First-principles data

We ran r2SCAN meta-GGA on ZrMoSi (Pnma) (-0.75% biaxial strain parallel to (001)) and found that its near-Fermi-level density of states (DOS, window half-width ≈ 0.4 eV) is 0.435 states/eV per atom, its strain energy per atom is 2.411 meV per atom and its average in-plane normal stress (+ tensile, − compressive) is -2.928 GPa. We ran BEEF-vdW on Pt3TiTeSe7 (Cm) (+0.8% biaxial strain parallel to (001)) (remark: doubtful: it relaxed to a cell whose proportions differ from the given one's by over 8%) and found that its near-Fermi-level density of states (DOS, window half-width ≈ 0.4 eV) is 0.172 states/eV per atom, its strain energy per atom is 0.404 meV per atom and its average in-plane normal stress (+ tensile, − compressive) is 0.383 GPa. We ran M06-SX on SrCa2Cr3Ni3P6 (F222) (at 9 GPa) and found that its near-Fermi-level density of states (DOS, window half-width ≈ 0.4 eV) is 0.237 states/eV per atom. We ran rev-vdW-DF2 on Cu2SnTe3 (P21/m) and found that its near-Fermi-level density of states (DOS, window half-width ≈ 0.4 eV) is 0.484 states/eV per atom. We ran DFT (PBEsol) on PuIn2 (Cmmm) (+1.5% biaxial strain parallel to (100)) (remark: not the ground state) and found that its near-Fermi-level density of states (DOS, window half-width ≈ 0.4 eV) is 2.529 states/eV per atom, its maximum local spin moment is 5.226 Bohr magnetons, its strain energy per atom is 3.153 meV per atom and its average in-plane normal stress (+ tensile, − compressive) is 1.343 GPa. When Hf3Co2Ir2Si5 (Pmm2) is calculated with r2SCAN meta-GGA, the near-Fermi-level density of states (DOS, window half-width ≈ 0.4 eV) is 0.420 states/eV per atom. When Ti4MoWSe2Te10 (Cm) is calculated with HSE06 hybrid DFT, the near-Fermi-level density of states (DOS, window half-width ≈ 0.4 eV) is 0.495 states/eV per atom. When MnFe3Ni8 (Fmmm) is calculated with EV93, the near-Fermi-level density of states (DOS, window half-width ≈ 0.4 eV) is 0.861 states/eV per atom, the spin polarisation near the Fermi level is -45.14 % and the maximum local spin moment is 3.132 Bohr magnetons. We ran rev-vdW-DF2 on GeW4Se10 (P-3m1) (on the lattice of HfW4Se10) and found that its near-Fermi-level density of states (DOS, window half-width ≈ 0.4 eV) is 0.468 states/eV per atom. When Sn3MoSe2Te6 (P3m1) is calculated with HSE06 hybrid DFT, the near-Fermi-level density of states (DOS, window half-width ≈ 0.4 eV) is 0.355 states/eV per atom. When Hf6MoCo5 (Immm) is calculated with DFT (PBEsol), the near-Fermi-level density of states (DOS, window half-width ≈ 0.4 eV) is 0.779 states/eV per atom, the spin polarisation near the Fermi level is 0.58 % and the maximum local spin moment is 0.509 Bohr magnetons. When ZrSnPt3Se10 (P3m1) ((0001) biaxial strain, ε∥ = +1.6%, ε⊥ = 0) is calculated with vdW-DF3-opt1, the near-Fermi-level density of states (DOS, window half-width ≈ 0.4 eV) is 0.216 states/eV per atom.